Computed values

amorphous Ga-Zn oxide (Ga:Zn = 5:1), O atom (bonded to 2 Ga and 1 Zn; 2.06 Å from the defect) at an O vacancy holding two H (charge +2; as one H on metal and a hydroxyl; the missing O was bonded to 3 Ga; nearest metals Ga at 1.8 Å, Ga at 1.9 Å, Ga at 2.2 Å, Ga at 3.4 Å and Ga at 3.7 Å) | LAK on r2SCAN geometries (remark: such values missed their lab check; a learned potential made the glass) | ¹⁷O quadrupole coupling constant (C_Q) -3.49 MHz
hexagonal palladium silicide (Pd2Si) in P-62m, unsupported 0.65-nm-thick nanosheet with (11-20) faces, made, 10 atomic layers, unlike faces with the top one Pd-terminated and cut 0.44 Å above the next Pd layer, 300 K, current along [0001], by projection on atomic spheres | r²SCAN | ballistic conductance projected onto layer 1 from the top (Pd), normalised to the total 7.2 % | ballistic conductance projected onto layer 2 from the top (Pd), normalised to the total 17.6 % | ballistic conductance projected onto layer 3 from the top (Pd), normalised to the total 7.8 % | ballistic conductance projected onto layer 4 from the top (Si), normalised to the total 7.8 % | ballistic conductance projected onto layer 5 from the top (Pd), normalised to the total 12.5 % | ballistic conductance projected onto layer 6 from the top (Pd), normalised to the total 5.4 %
germanium (Ge), O substitutional, charge q = 0, with off-site relaxation of O, n_def = 1×10²⁰ cm⁻³ | HSE06 (partly with r2SCAN force constants) + T-matrix and Boltzmann transport (remark: the same calculation in r2SCAN missed its lab check; from a small supercell, whose images affect the defect strongly; rough, as an atom is too loosely held to be harmonic; rough, as it relaxed to another structure than r2SCAN's; that move may be an artifact of one k-point; rough, as its distortion may be an artifact of one k-point) | mean inverse phonon lifetime at 0.5 THz from defect-induced force-constant changes alone 5.7 ns⁻¹ | mean inverse phonon lifetime at 1 THz from defect-induced force-constant changes alone 53 ns⁻¹ | mean inverse phonon lifetime at 1.5 THz from defect-induced force-constant changes alone 58 ns⁻¹ | mean inverse phonon lifetime at 2 THz from defect-induced force-constant changes alone 85 ns⁻¹ | mean inverse phonon lifetime at 3 THz from defect-induced force-constant changes alone 98 ns⁻¹ | mean inverse phonon lifetime at 4 THz from defect-induced force-constant changes alone 91 ns⁻¹
gaseous VO(OMe)3, name: trimethoxooxovanadium | binary-encounter-Bethe (BEB) theory on Hartree-Fock orbitals with an ωB97M-V threshold (remark: not checked against measurements; Hartree-Fock's electronic state may differ from DFT's) | maximum total electron ionization cross section σ_max 16.5 Å² | electron energy at the ionization cross section maximum 91 eV
Te-substituted 4H-SiC (P63mc, 6.25% of C atoms replaced, dopant density 3.0×10²¹ cm⁻³), ordered neutral h-site dopants, 4 Si neighbors, undoped-host lattice (r2SCAN), site sym. 3m, w/o SOC | HSE06 on r2SCAN geometries (remark: not checked against measurements; another form is close in energy, and other methods may prefer it; one dopant per cell can't show mixed charge states) | number of free carriers each dopant contributes to the host bands 0.00
HCOOH on Si(100)-(2×1) with each dimer atom capped by a single H, associative (non-dissociative) adsorption at 0.85 nm⁻² | r2SCAN+rVV10 (remark: at best metastable, as a reacted form is lower in r2SCAN+rVV10) | adsorbate charge state from Bader charge analysis (net charge, electron gain negative) -0.04 e | E_vac(after adsorption) − E_vac(before adsorption) -0.23 eV
Ru (0001), bare, reaction Hf(OiPr)4 → C12H27HfO4* + H* (by C-H scission; Hf(OiPr)4 = tetraisopropoxohafnium) at a full inhibitor layer of butanethiol (bound by BuSH → C4H9S* + ½ H2; 5.7 per nm²), 1.57 nm² supercell, gas pressure 10 Pa | transition-state theory on optB88-vdW//r2SCAN+rVV10 (remark: not checked against measurements; from a constrained structure, not a true saddle; the final products' energy is unknown; the inhibitors move aside, over an unknown barrier; with estimated vibrations) | log10 of the net rate per site in s⁻¹ at 150 °C, ignoring competing reactions -37.8 | log10 of the net rate per site in s⁻¹ at 250 °C, ignoring competing reactions -31.5 | log10 of the net rate per site in s⁻¹ at 350 °C, ignoring competing reactions -27.1
amorphous HfO2 with a surface OH concentration of 6.7 × 10¹⁴ cm⁻², etch step *Hf + *OH + HI(g) → *Hf-I + H2O(g) (HI turning OH into H2O), cell area 1.19 nm² | ωB97M-V//r2SCAN+rVV10 (remark: not checked against measurements; no saddle was found; one patch of a glass that a learned potential made) | effective barrier including desorption, defined as the largest rise from any state to a later state 0.77 eV
antipolar ZrO2 (orthorhombic, Pbca, No. 61) with cation-site occupancies of 6.25% Y and 6.25% Sc and a compensating O-site vacancy fraction of 3.12%, zero stress, one Zr28Y2Sc2O62 special quasirandom structure (SQS) | r2SCAN+rVV10 | mean Y charge state from Bader partitioning, positive for electron loss 2.25 e | mean Zr charge state from Bader partitioning, positive for electron loss 2.68 e | mean Sc charge state from Bader partitioning, positive for electron loss 2.12 e | mean O charge state from Bader partitioning, positive for electron loss -1.35 e
α-quartz SiO2(0001) surface with 9.7 geminal OH groups per nm², etch step (*O)2Si(OH)2 + H2O(g) + NH3(g) → (*O)Si(OH)3 + *OH + NH3(g) (H2O breaking the Si-O back bond, with NH3 as the proton's relay), in-plane cell area of 1.44 nm² | r2SCAN+rVV10 (remark: not checked against measurements) | total binding energy of the two coadsorbed reactants relative to the free molecules and surface (negative if bound) -1.17 eV | relative energy of the separated products (separated reactants = 0) 0.47 eV | energy of the separated products relative to the separated reactants for the best site found 0.04 eV | final-state energy relative to the separated reactants (products still adsorbed) -0.05 eV
amorphous oxide with a metal composition of In:Ga:Zn = 3:1:2, mean spectrum of 32 random O atoms, no defects present, broadening width 1 eV, energy scale anchored to the peak measured in ZnO | r2SCAN with half a core hole (remark: such values missed their lab check; a learned potential made the glass) | rising-edge energy at 0.25 Mb in the O K-edge absorption spectrum 531.55 eV | center of gravity of the O K-edge absorption from 528 to 548 eV 538.65 eV | oxygen K-edge absorption peak energy (1st of 2 peaks) 534.4 eV | O K-edge photoabsorption peak location (no. 2 of 2) 537.2 eV
a-Al2O3 with an OH site density of 7.2 sites/nm², reaction [C5HF6O2]* + MoCl5 → Cl* + [C5HF6O2]MoCl4 at a full inhibitor layer of hexafluoroacetylacetone (enol) (bound by Hhfac + OH* → C5HO2F6* + H2O; 2.7 per nm²), less one molecule per cell,, supercell area of 1.11 nm² | optB88-vdW//r2SCAN+rVV10 (remark: not checked against measurements; from a constrained structure, not a true saddle; one patch of a glass that a learned potential made; the slab has a lower form; the true top may be higher) | ETS relative to the separated reactants 0.43 eV | activation barrier from the adsorbed state 1.39 eV
monoclinic IGZO (InGaZnO4) in P2/m, Mn on the Ga site, Ga and Zn ordered in rows, charge +1, spin 3/2, about Cs symmetry, nucleus: In with 6 O at 2.15 to 2.33 Å, 3.65 Å from the atom with the most spin | r2SCAN on HSE06 geometries | ¹¹⁵In nuclear quadrupole coupling constant 231 MHz | local spin population from Voronoi analysis 0.003 electrons
reaction Rh(CO)* → Rh* + CO* on Rh(111) precovered with 9.9 AlCl per nm², A = 1.01 nm² | r2SCAN+rVV10//rev-vdW-DF2 (remark: the same calculation in rev-vdW-DF2 missed its lab check on clean surfaces' barriers; the surface itself rearranges; the layer rearranges into a higher form than its reference, and a lower one may exist; the slab's lower magnetic state isn't used) | ETS − EIS, with the adsorbed reactant as initial state 1.18 eV
gas-phase dissociative electron attachment e⁻ + GeH2MeCl → GeH2Cl⁻ + CH3 | r2SCAN-D4//ωB97X-D3(BJ) (remark: not checked against measurements) | 0 K thermochemical threshold energy 0.88 eV
antipolar orthorhombic (Pbca) ZrO2 doped with 6.25 cat.% Al, charge-compensated by oxygen vacancies on 1.56% of the O sites, in-plane cell vectors of the polar phase's (111) plane scaled by +2% biaxial strain, own orientation of lowest energy, one special quasi-random Zr30Al2O63 cell | r2SCAN+rVV10 | crystal volume per cation-sublattice site 34.28 Å3 | average in-plane normal stress, (σ1 + σ2)/2, tension positive 8.2 GPa
amorphous In-Ga oxide (In:Ga = 1:5), O atom (bonded to 2 In and 1 Ga; 2.65 Å from the defect) at an O vacancy (charge +2; the missing O was bonded to 3 Ga; nearest metals Ga at 2.0 Å, Ga at 2.2 Å, Ga at 2.3 Å, Ga at 3.2 Å and Ga at 3.9 Å) | HSE06 on r2SCAN geometries (remark: such values missed their lab check; a learned potential made the glass) | ¹⁷O quadrupole coupling constant (C_Q) 5.77 MHz
unimolecular decomposition of SiCl(NH2)3(g) to Si(NH2)3(g) and Cl(g) | r2SCAN-D4//ωB97X-D3(BJ) (remark: not checked against measurements) | bond dissociation energy at 0 K 4.98 eV
the gas-phase reaction ZnEt2(SMe2) → ZnEt2 + Me2S | PBE0-D3(BJ) | interatomic distance from zinc to the sulfur atom of the leaving ligand in the reactant 2.822 angstrom | total bond order to the leaving ligand (Wiberg-Mayer analysis) 0.07 | relaxed force constant (1/compliance constant) of the scissile bond 13 N/m | Σq_Bader over the atoms of the leaving ligand, reactant state 0.06 e | electronic dissociation energy to unrelaxed fragments 41 kJ/mol
gallium phosphide (GaP), P-site vacancy, net charge +1 e | r²SCAN (remark: such values missed their lab check, which had only other elements) | mean initial-state Ga 2p binding energy shift of 2 atoms at 2.1 Å from the defect centre, relative to the pristine crystal 0.81 eV | ΔEB(Ga 2p) w.r.t. perfect bulk (initial-state approx., 1 atom, 2.6 Å from defect center) 0.98 eV | ΔEB(Ga 2p) w.r.t. perfect bulk (initial-state approx., 1 atom, 2.7 Å from defect center) 1.04 eV | mean initial-state P 2p binding energy shift of 2 atoms at 3.7 Å from the defect centre, relative to the pristine crystal 0.33 eV | initial-state P 2p core-level binding energy shift relative to the pristine crystal, averaged over 4 atoms at 3.8 Å from the defect center (lower value of 2 inequivalent site types at that distance) 0.22 eV | initial-state ΔEB(P 2p) w.r.t. perfect crystal (one atom at r = 3.8 Å from defect center, higher-valued of 2 site types at this r) 0.45 eV
reaction of TiCl4 with SiHCl3 to form Ti(SiCl3)Cl3 and HCl in the gas phase | transition-state theory with Eckart tunneling on ωB97M-V//ωB97X-D3(BJ) (remark: not checked against measurements) | log10 rate constant (cm3 molecule-1 s-1, 100 °C, high-P limit) -42.9 | log10 rate constant (cm3 molecule-1 s-1, 200 °C, high-P limit) -36.8 | log10 rate constant (cm3 molecule-1 s-1, 300 °C, high-P limit) -32.8 | log10 rate constant (cm3 molecule-1 s-1, 400 °C, high-P limit) -29.9
CH3N(CH3)CHCN(CH3)CH3* dissociation to CH3N(CH2)CHCN(CH3)CH3* + H* at the (0001) surface of cobalt | rev-vdW-DF2 (remark: not checked against measurements) | ΔrE for separately adsorbed species -0.14 eV
InSe/α-In2Se3 heterostructure (monolayer on polar monolayer), 1×1 InSe overlayer on the sixfold side of a 1×1 polar layer strained to match it, polarization directed away from the overlayer | rev-vdW-DF2 (remark: not checked against measurements) | Ev vs. top-surface vacuum level -5.959 eV | E_CBM − E_vac (top side) -5.495 eV
rutile titanium dioxide in P42/mnm, Nb on the Ti site | r²SCAN | N_unpaired (q = +1) 0.0 | N_unpaired (q = 0) 1